Simulation summary

PBEsol gives the band of the bend of SiH bonded to three Si (2 modes per cell) at the reacting site before the step Si-H* + SiPh(OMe)3 → Si-SiPh(OMe)2* + MeOH on H-terminated Si(100)-(2×1) (one H per dimer atom) (simulation cell of 1.2 nm²) (remark: not checked against measurements; rough, from few k-points) an IR intensity per cell summed over both in-plane directions of 580 km/mol.
PBEsol predicts that the band of the O-H stretch of hydrogen-bonded OH bonded to two Zn (one mode per cell) at the reacting site before the step O-H* + O-AlCl2* → (O)2AlCl* + HCl (earlier: AlCl3 monomer binds at O-H and loses Cl as HCl) on amorphous InGaZnO$_4$ with 6.9 OH/nm² (simulation cell of 1.2 nm²) (remark: not checked against measurements; one small patch, and a learned potential made the glass; other bonds also changed, which the equation doesn't show; rough, from few k-points) has an IR intensity per cell summed over both in-plane directions of 400 km/mol.
r2SCAN+rVV10 gives the band of the antisymmetric C-H stretch of CH3 bonded to Al (2 modes per cell) at the reacting site after the step O-SiMe3* + AlMe2(OiPr) → O-AlMe(OiPr)* + SiMe4 (earlier: SiMe3(NMe2) binds at O-H and loses NMe2 as HNMe2) on α-cristobalite SiO2(101) with 4.9 single silanols per nm² (1.6 nm² cell) (remark: not checked against measurements; the product may have lower forms) an IR intensity per cell with the field normal to the surface of 6.6 km/mol.
PBEsol gives the band of the skeletal bend at S bonded to C and three O (mixed with the bend of OH bonded to two Hf; the higher in wavenumber of 2 such; 4 modes per cell) at the reacting site after the step OH* + MeSO3H → O3SMe* + H2O on hydroxylated ($\bar{1}$11) surface of monoclinic HfO$_2$ with 2.3 terminal OH/nm² and 2.3 bridging OH/nm² (simulation cell of 1.3 nm²) (remark: not checked against measurements; the product may have lower forms) an IR intensity per cell with the field normal to the surface of 53 km/mol.
rev-vdW-DF2 gives the band of the Si-N stretch of NH2 bonded to Si (one mode per cell) at the reacting site after the step N-H* + N-HfCl3* → (N)2HfCl2* + HCl (earlier: HfCl4 binds at N-H and loses Cl as HCl) on β-Si3N4(0001) with 6.0 NH2 and 6.0 NH per nm² (1.5 nm² cell) (remark: not checked against measurements; the product may have lower forms) an IR intensity per cell with the field normal to the surface of 79 km/mol.